## PdGaAl (I4mm)
DFT (r2SCAN) results
cell length a: 3.347 angstrom
c lattice constant: 8.024 angstrom
ρ: 7.507 g/cm3
mean nearest-neighbour (NN) spacing: 2.634 angstrom
shortest interatomic distance: 2.613 angstrom

## CdHgO2 (R-3m), (11-20) surface, 7.0 Å film
DFT-PBEsol results
VBM depth below vacuum: 5.5 eV